| compound | space group | method | V/N [A^3/atom] |
|---|---|---|---|
| Ni8O9 | P-1 | r2SCAN+U | 9.4 |
| ZrSeS | P21/m | r2SCAN+rVV10 | 24.4 |